Relaxed structures from a DFT study of chd adsorbed on Rh(111) precovered with 7.9 CO per nm²

They can include metastable forms and reference structures, such as a clean host or a free molecule. Learned potentials proposed many of the starting structures, and made any amorphous part.

A slab (C14H8O8Rh64), relaxed in rev-vdW-DF2 with the first 32 atoms held:
94
Lattice="10.7803 0 0 -5.3901 9.336 0 0 0 25" pbc="T T F"
Rh 0 1.556 6
Rh 2.695 1.556 6
Rh 5.39 1.556 6
Rh 8.085 1.556 6
Rh -1.347 3.89 6
Rh 1.347 3.89 6
Rh 4.043 3.89 6
Rh 6.738 3.89 6
Rh -2.695 6.224 6
Rh 0 6.224 6
Rh 2.695 6.224 6
Rh 5.39 6.224 6
Rh -4.043 8.558 6
Rh -1.348 8.558 6
Rh 1.348 8.558 6
Rh 4.043 8.558 6
Rh 1.347 0.778 8.2
Rh 4.043 0.778 8.2
Rh 6.738 0.778 8.2
Rh 9.433 0.778 8.2
Rh 0 3.112 8.2
Rh 2.695 3.112 8.2
Rh 5.39 3.112 8.2
Rh 8.085 3.112 8.2
Rh -1.347 5.446 8.2
Rh 1.347 5.446 8.2
Rh 4.043 5.446 8.2
Rh 6.738 5.446 8.2
Rh -2.695 7.78 8.2
Rh 0 7.78 8.2
Rh 2.695 7.78 8.2
Rh 5.39 7.78 8.2
Rh -0.004 0.005 10.355
Rh 2.69 0.01 10.352
Rh 5.386 0.008 10.369
Rh 8.085 0.005 10.358
Rh -1.345 2.339 10.366
Rh 1.337 2.337 10.372
Rh 6.728 2.349 10.379
Rh 4.038 2.351 10.396
Rh -0.002 4.666 10.379
Rh 2.694 4.653 10.386
Rh 5.39 4.664 10.388
Rh 8.084 4.66 10.389
Rh -1.355 6.996 10.364
Rh 1.348 6.991 10.359
Rh 4.045 6.996 10.353
Rh 6.728 6.999 10.369
Rh 2.7 6.249 12.543
Rh 5.39 1.54 12.636
Rh 8.047 1.571 12.621
Rh -2.73 6.238 12.584
Rh 5.377 6.232 12.632
Rh 4.067 8.543 12.555
Rh -4.069 8.552 12.556
Rh -1.397 8.582 12.61
Rh 1.382 8.567 12.632
Rh -0.026 1.546 12.681
Rh 2.71 1.583 12.659
Rh -1.374 3.89 12.66
Rh 1.359 3.882 12.664
Rh 6.714 3.941 12.653
Rh 4.09 3.956 12.731
Rh -0.008 6.248 12.708
C -1.5 7.122 14.027
C 1.628 7.131 14.047
C 5.424 9.259 13.986
C 3.866 0.624 14.09
C 6.872 0.649 14.077
C 9.255 2.356 14.068
C 0.005 4.701 14.074
C 1.892 2.638 14.165
C 4.918 6.176 14.733
C 4.932 3.705 14.791
C 6.394 3.801 14.782
C 4.179 4.91 14.767
H 4.275 7.042 14.914
H 6.878 2.858 15.027
H 3.146 4.912 15.125
O 9.268 2.343 15.247
H 4.473 2.795 15.182
O -1.556 7.101 15.207
O 1.721 7.058 15.222
O 5.427 9.198 15.17
O 3.932 0.645 15.266
O 6.821 0.683 15.255
O 1.864 2.613 15.337
O -0.01 4.701 15.252
H -3.979 7.081 15.295
H -2.748 5.078 15.379
C 6.972 4.922 15.617
C 6.174 6.228 15.583
H 5.826 6.481 16.604
H 6.986 4.525 16.652

A slab (C14H8O8Rh64), relaxed in rev-vdW-DF2 with the first 32 atoms held:
94
Lattice="10.7803 0 0 -5.3901 9.336 0 0 0 25" pbc="T T F"
Rh 0 1.556 6
Rh 2.695 1.556 6
Rh 5.39 1.556 6
Rh 8.085 1.556 6
Rh -1.347 3.89 6
Rh 1.347 3.89 6
Rh 4.043 3.89 6
Rh 6.738 3.89 6
Rh -2.695 6.224 6
Rh 0 6.224 6
Rh 2.695 6.224 6
Rh 5.39 6.224 6
Rh -4.043 8.558 6
Rh -1.348 8.558 6
Rh 1.348 8.558 6
Rh 4.043 8.558 6
Rh 1.347 0.778 8.2
Rh 4.043 0.778 8.2
Rh 6.738 0.778 8.2
Rh 9.433 0.778 8.2
Rh 0 3.112 8.2
Rh 2.695 3.112 8.2
Rh 5.39 3.112 8.2
Rh 8.085 3.112 8.2
Rh -1.347 5.446 8.2
Rh 1.347 5.446 8.2
Rh 4.043 5.446 8.2
Rh 6.738 5.446 8.2
Rh -2.695 7.78 8.2
Rh 0 7.78 8.2
Rh 2.695 7.78 8.2
Rh 5.39 7.78 8.2
Rh 2.697 4.674 10.345
Rh 0.002 0.005 10.365
Rh 8.078 0.001 10.373
Rh 1.351 2.339 10.384
Rh 4.049 2.336 10.35
Rh 6.731 2.337 10.37
Rh 9.427 2.339 10.365
Rh -2.7 4.676 10.355
Rh -0.002 4.681 10.376
Rh 5.384 4.663 10.382
Rh -4.043 7.001 10.355
Rh -1.344 7.012 10.387
Rh 1.334 6.995 10.381
Rh 4.039 7.002 10.367
Rh -2.687 9.333 10.38
Rh -0.01 9.327 10.392
Rh -2.689 6.24 12.527
Rh 1.324 8.541 12.521
Rh 5.384 1.545 12.591
Rh -1.307 3.909 12.558
Rh 1.331 3.929 12.638
Rh 4.016 3.876 12.616
Rh 2.695 6.224 12.586
Rh -4.018 8.606 12.56
Rh 2.715 1.533 12.652
Rh 0.023 1.588 12.732
Rh 8.069 1.559 12.698
Rh 6.774 3.913 12.668
Rh 5.421 6.251 12.655
Rh 4.028 8.572 12.672
Rh -0.022 6.26 12.779
Rh -1.337 8.545 12.821
C 4.108 2.339 14.014
C 2.716 4.706 14.007
C 1.381 0.713 14.058
C -0.034 3.266 14.062
C 6.545 5.354 14.094
C 4.442 7.236 14.136
C 9.114 0.599 14.164
C 7.211 2.625 14.173
H 1.693 8.153 14.428
C -1.028 6.379 14.788
C -1.834 7.59 14.753
C 0.377 6.47 14.933
H -2.909 7.505 14.923
H -1.52 5.436 15.035
C -1.208 8.83 15.027
O 1.367 0.606 15.24
O 4.188 2.379 15.196
O -0.128 3.331 15.241
O 2.773 4.751 15.191
H 3.52 0.307 15.301
O 9.159 0.62 15.337
O 7.124 2.606 15.342
O 6.715 5.457 15.257
H 0.871 5.567 15.275
O 4.357 7.171 15.305
C 1.062 7.762 15.29
H 5.979 0.514 15.668
C 0.115 8.862 15.727
H 1.853 7.569 16.035
H -0.135 8.722 16.8

A slab (C14H8O8Rh64), relaxed in rev-vdW-DF2 with the first 32 atoms held:
94
Lattice="10.7803 0 0 -5.3901 9.336 0 0 0 25" pbc="T T F"
Rh 0 1.556 6
Rh 2.695 1.556 6
Rh 5.39 1.556 6
Rh 8.085 1.556 6
Rh -1.347 3.89 6
Rh 1.347 3.89 6
Rh 4.043 3.89 6
Rh 6.738 3.89 6
Rh -2.695 6.224 6
Rh 0 6.224 6
Rh 2.695 6.224 6
Rh 5.39 6.224 6
Rh -4.043 8.558 6
Rh -1.348 8.558 6
Rh 1.348 8.558 6
Rh 4.043 8.558 6
Rh 1.347 0.778 8.2
Rh 4.043 0.778 8.2
Rh 6.738 0.778 8.2
Rh 9.433 0.778 8.2
Rh 0 3.112 8.2
Rh 2.695 3.112 8.2
Rh 5.39 3.112 8.2
Rh 8.085 3.112 8.2
Rh -1.347 5.446 8.2
Rh 1.347 5.446 8.2
Rh 4.043 5.446 8.2
Rh 6.738 5.446 8.2
Rh -2.695 7.78 8.2
Rh 0 7.78 8.2
Rh 2.695 7.78 8.2
Rh 5.39 7.78 8.2
Rh 0.004 0.001 10.359
Rh 2.7 0.01 10.372
Rh -1.347 2.34 10.361
Rh 1.347 2.335 10.379
Rh 4.032 2.343 10.37
Rh 6.728 2.33 10.352
Rh -2.7 4.675 10.361
Rh 0.007 4.669 10.376
Rh 2.695 4.663 10.38
Rh 5.381 4.666 10.354
Rh -4.038 6.997 10.358
Rh -1.345 7.005 10.391
Rh 1.326 6.993 10.398
Rh 4.029 6.998 10.356
Rh -0.014 9.326 10.39
Rh 2.684 9.332 10.37
Rh -1.383 3.896 12.546
Rh 6.727 3.922 12.543
Rh 5.404 6.215 12.542
Rh -4.058 8.552 12.533
Rh 5.38 1.527 12.645
Rh 8.039 1.582 12.622
Rh 4.034 8.527 12.64
Rh 1.299 8.572 12.624
Rh -0.03 1.552 12.712
Rh 2.706 1.557 12.66
Rh 1.339 3.921 12.659
Rh 4.062 3.897 12.747
Rh -2.69 6.244 12.658
Rh -0.069 6.22 12.674
Rh 2.658 6.253 12.669
Rh -1.41 8.539 12.695
C 9.164 2.502 14.041
C 5.546 4.776 14
C 5.413 9.165 14.018
C 6.784 0.84 14.067
C 4.129 2.179 14.103
C 1.295 2.347 14.069
C 2.459 4.857 14.123
C 3.172 7.544 14.156
C -2.026 5.837 14.735
C -2.795 7.033 14.696
C -0.564 5.931 14.778
C -2.068 8.314 14.756
H -2.726 9.171 14.937
H -0.087 4.972 15.01
H -3.836 7.002 15.032
H -2.504 4.909 15.058
O 6.831 0.794 15.245
O 1.31 2.335 15.247
O 9.179 2.624 15.216
O 5.659 4.847 15.179
H 0.942 7.437 15.166
O -5.231 9.084 15.191
O 4.131 2.168 15.282
O 2.489 4.834 15.299
O 3.168 7.585 15.327
C 0.002 7.081 15.597
C -0.957 8.254 15.783
H -0.422 9.205 15.86
H 0.297 6.661 16.577
H -1.492 8.141 16.749

A slab (C14H8O8Rh64), relaxed in rev-vdW-DF2 with the first 32 atoms held:
94
Lattice="10.7803 0 0 -5.3901 9.336 0 0 0 25" pbc="T T F"
Rh 0 1.556 6
Rh 2.695 1.556 6
Rh 5.39 1.556 6
Rh 8.085 1.556 6
Rh -1.347 3.89 6
Rh 1.347 3.89 6
Rh 4.043 3.89 6
Rh 6.738 3.89 6
Rh -2.695 6.224 6
Rh 0 6.224 6
Rh 2.695 6.224 6
Rh 5.39 6.224 6
Rh -4.043 8.558 6
Rh -1.348 8.558 6
Rh 1.348 8.558 6
Rh 4.043 8.558 6
Rh 1.347 0.778 8.2
Rh 4.043 0.778 8.2
Rh 6.738 0.778 8.2
Rh 9.433 0.778 8.2
Rh 0 3.112 8.2
Rh 2.695 3.112 8.2
Rh 5.39 3.112 8.2
Rh 8.085 3.112 8.2
Rh -1.347 5.446 8.2
Rh 1.347 5.446 8.2
Rh 4.043 5.446 8.2
Rh 6.738 5.446 8.2
Rh -2.695 7.78 8.2
Rh 0 7.78 8.2
Rh 2.695 7.78 8.2
Rh 5.39 7.78 8.2
Rh 5.397 0.003 10.349
Rh 0.001 0.007 10.354
Rh 2.689 0.005 10.372
Rh 8.087 0.004 10.353
Rh 4.035 2.346 10.375
Rh 6.749 2.334 10.369
Rh 9.426 2.334 10.367
Rh 1.342 2.356 10.405
Rh -2.683 4.664 10.371
Rh -0.006 4.656 10.382
Rh 2.685 4.675 10.406
Rh 5.408 4.663 10.353
Rh -1.338 6.989 10.363
Rh 1.346 6.999 10.357
Rh 4.027 7.001 10.373
Rh 6.739 6.998 10.358
Rh 4.037 3.92 12.523
Rh 1.374 8.541 12.546
Rh 4.016 8.54 12.549
Rh 0.027 1.56 12.633
Rh 5.358 1.567 12.637
Rh -1.337 3.866 12.648
Rh 0.012 6.231 12.556
Rh 5.378 6.234 12.551
Rh -4.091 8.561 12.636
Rh -1.31 8.571 12.602
Rh 2.685 1.536 12.701
Rh 8.092 1.529 12.731
Rh 6.723 3.876 12.651
Rh -2.691 6.241 12.704
Rh 2.718 6.195 12.744
Rh 1.383 3.914 12.803
C -1.216 7.137 14.018
C 2.683 9.179 13.997
C 1.256 0.666 14.092
C 4.193 0.665 14.083
C -1.215 2.322 14.077
C 6.447 2.425 14.108
C -2.721 4.715 14.065
C 6.4 7.139 14.058
H 4.557 4.266 14.359
C 1.041 4.912 14.774
C 1.876 6.107 14.793
C 3.289 5.999 14.871
C 1.639 3.654 15.027
H -0.026 5.027 14.973
H 1.4 7.053 15.052
O -2.696 4.705 15.244
C 3.94 4.69 15.225
H 3.835 6.899 15.159
O -1.105 7.095 15.196
O 6.333 7.057 15.234
O 2.682 9.071 15.18
O 4.176 0.641 15.262
O 1.257 0.654 15.273
O -1.199 2.33 15.259
O 6.454 2.419 15.285
H 0.969 2.849 15.317
H 3.433 2.631 15.694
C 2.974 3.625 15.71
H 4.759 4.866 15.944
H 2.738 3.819 16.778
